Simulation summary

C20H12FeN8Pt in P-1 by r²SCAN+rVV10 -> 24 component of the elastic stiffness tensor in Voigt notation -1.4 GPa, 25 component of the elastic stiffness tensor in Voigt notation 5.1 GPa, 26 component of the elastic stiffness tensor in Voigt notation -1.2 GPa, 34 component of the elastic stiffness tensor in Voigt notation -5.1 GPa, 35 component of the elastic stiffness tensor in Voigt notation 4.7 GPa, 36 component of the elastic stiffness tensor in Voigt notation -4.2 GPa
MnAu5 in P-62m by r²SCAN -> smallest gold–gold separation d_min 2.83 Å, first-neighbor distance r(Mn–Au) 2.89 Å